r²SCAN run on amorphous Si83Sr17 oxynitride with 67% N (remark: a learned potential made the glass) finished: static dielectric constant = 8.62
r²SCAN run on a-Zr-W-O (cation ratio Zr:W = 84:16) (remark: a learned potential made the glass) finished: static dielectric constant = 20.8
r²SCAN run on amorphous aluminum niobium hafnium oxide (Al₀.₄Nb₀.₃₈Hf₀.₂₂O₁.₉₉) (remark: a learned potential made the glass) finished: static dielectric constant = 16.0
r²SCAN run on amorphous Si57La37Y6 oxynitride with 38% N (remark: a learned potential made the glass) finished: static dielectric constant = 14.7
r²SCAN run on amorphous Si50Sb11Te20Se19 (remark: a learned potential made the glass) finished: static dielectric constant = 13.0
r²SCAN run on amorphous zirconium tantalum niobium oxide (Zr₀.₅₈Ta₀.₂₅Nb₀.₁₇O₂.₂₁) (remark: a learned potential made the glass) finished: static dielectric constant = 23.8
r²SCAN run on amorphous Y46Al28Zr26 oxide (remark: a learned potential made the glass) finished: static dielectric constant = 16.7
r²SCAN run on amorphous Si37B34Y29 oxide (remark: a learned potential made the glass) finished: static dielectric constant = 8.25
r²SCAN run on amorphous Sn53Hf23In17Zn7 oxide (remark: a learned potential made the glass) finished: static dielectric constant = 15.7
r²SCAN run on a-(Zr₀.₃₈Hf₀.₃₅Ti₀.₂₇)O₂ (remark: a learned potential made the glass) finished: static dielectric constant = 24.8
r²SCAN run on amorphous zirconium titanium hafnium yttrium oxide (Zr₀.₄₇Ti₀.₃₁Hf₀.₁₁Y₀.₁₁O₁.₉₄₅) (remark: a learned potential made the glass) finished: static dielectric constant = 22.4
r²SCAN run on amorphous yttrium zirconium oxide (Y₀.₇₄Zr₀.₂₆O₁.₆₃) (remark: a learned potential made the glass) finished: static dielectric constant = 20.8
r²SCAN run on a-ITZO (Zn:In:Sn = 40:36:24) (remark: a learned potential made the glass) finished: static dielectric constant = 15.8
r²SCAN run on amorphous Ti88Zr12 oxide (remark: a learned potential made the glass) finished: static dielectric constant = 29.1
r²SCAN run on a-Al₁₇.₉Y₉.₆Si₇.₆Hf₄.₈O₄₈.₇N₁₁.₄ (remark: a learned potential made the glass) finished: static dielectric constant = 12.1
r²SCAN run on amorphous tantalum lanthanum oxide (Ta₀.₆₅La₀.₃₅O₂.₁₅) (remark: a learned potential made the glass) finished: static dielectric constant = 18.5
r²SCAN run on a-Ge-Se-As-Si (30 at.% Se, 28 at.% As and 12 at.% Si, balance Ge) (remark: a learned potential made the glass) finished: static dielectric constant = 15.9
r²SCAN run on a-(Zr₀.₇₈Ti₀.₁₅Si₀.₀₇)O₂ (remark: a learned potential made the glass) finished: static dielectric constant = 21.8
r²SCAN run on a-Zr₂₅.₉Al₆.₉Sr₅.₇La₂O₃₆.₉N₂₂.₆ (remark: a learned potential made the glass) finished: static dielectric constant = 19.4
r²SCAN run on amorphous hafnium tantalum lanthanum oxide (Hf₀.₅₄Ta₀.₃₇La₀.₀₉O₂.₁₄) (remark: a learned potential made the glass) finished: static dielectric constant = 20.8
r²SCAN run on a-Si₃₄.₅Sr₆.₁Ba₃.₁O₁₃N₄₃.₄ (remark: a learned potential made the glass) finished: static dielectric constant = 9.94
r²SCAN run on amorphous Al73Hf27 oxynitride with 46% N (remark: a learned potential made the glass) finished: static dielectric constant = 13.9
r²SCAN run on a-Hf-Mg-Al-Si-O (cation ratio Hf:Mg:Al:Si = 76:13:6:5) (remark: a learned potential made the glass) finished: static dielectric constant = 16.9
r²SCAN run on a-Si₂₂Ca₉.₃La₅.₉B₅.₁O₃₃.₅N₂₄.₂ (remark: a learned potential made the glass) finished: static dielectric constant = 10.7